Simulation summary

crystal; space group; system; theory; remark; result
AlIn2Sb3; I-4m2, No. 119; -; PET-OMAD-S (machine-learned potential); -; "elastic modulus C44 30.89 GPa; Poisson's ratio (Hill) 0.283; estimated Vickers hardness (empirical correlation) 3.513 GPa; polycrystalline longitudinal sound velocity 3.817 km s⁻¹; polycrystalline transverse sound velocity 2.100 km s⁻¹; Debye temperature from elastic constants 218.1 K"
Sn3NO4F3; R3, No. 146; -; DFT-HSE06; doubtful: two programs disagree under PBEsol; calculated band-gap energy 3.02 eV
AcCuTeO6; P312; -; DFT-PBEsol; -; heat of formation -1.66 eV atom⁻¹
L12 Rh3Ti; -; +3% uniaxial strain along [111]; HSE03; -; "electronic DOS in a window of about ±0.2 eV centered on the Fermi energy 0.670 states/eV per atom; Fermi velocity averaged over the Fermi surface 5.138 10⁵ m/s; strain energy 16.25 meV atom⁻¹; uniaxial stress (tension positive) 12.31 GPa"
SnCuMg2; F-43m, No. 216; on the lattice of Li2CuSn; PET-MAD-S 1.6 (machine-learned potential); -; minimum optical phonon frequency ω_min at the Γ point (imaginary modes negative) 143.2 cm⁻¹
B2Al3P3Sb2; R3m, No. 160; -; r2SCAN+rVV10+SOC; -; electronic DOS in a window of about ±0.2 eV centered on the Fermi energy 0.111 states/eV per atom
Cu2SrO3; Pmmn, No. 59; -0.5% uniaxial strain along [001]; BEEF-vdW; -; "electronic DOS in a window of about ±0.4 eV centered on the Fermi energy 0.327 states/eV per atom; strain energy 0.162 meV atom⁻¹; uniaxial stress (tension positive) -0.444 GPa"
Sr4PbS5; I4/m; -; DFT-PBEsol; -; calculated band-gap energy 2.17 eV
Ga5CuTe8; P-42m, No. 111; -; DFT-r2SCAN; -; "minimum optical phonon frequency ω_min at the Γ point (imaginary modes negative) 46.11 cm⁻¹; average lattice thermal conductivity at room temperature 4.815 W/m·K; κL (⊥ c, 300 K) 5.058 W/m·K; lattice thermal conductivity parallel to c (300 K) 4.331 W/m·K; lattice thermal conductivity (κxx + κyy + κzz)/3 at room temperature with one isotope per element 4.906 W/m·K"
ZnNi4Sc; F-43m, No. 216; -; DFT-PBEsol; -; cell volume per atom 12.3 A^3/atom
Sc3TiAu4; P4/mmm; -; MACE-MPA-0 (machine-learned potential); without LO-TO splitting; ω_max(Γ) 202 cm⁻¹
AuV8; I4/mmm, No. 139; +2% biaxial strain in the (001) plane, other dimensions held; HSE12; -; "electronic DOS in a window of about ±0.2 eV centered on the Fermi energy 0.607 states/eV per atom; strain energy 15.12 meV atom⁻¹; ⟨σ∥⟩ (tension positive) 8.551 GPa"
KLi2VO4; I-42m; -; r2SCAN+rVV10; -; average electron effective mass 4.34 mₑ
InPt2Mg; I4/mmm, No. 139; -; r2SCAN+SOC; -; cell volume per atom 16.4 A^3/atom
LaAu5Zn; I-4m2; -; DFT-PBEsol; -; cell volume per atom 19.0 A^3/atom
GaIn2Y2N5; R-3m, No. 166; -1.5% biaxial strain in the (10-10) plane; DFT (LDA); -; calculated min. direct gap 1.521 eV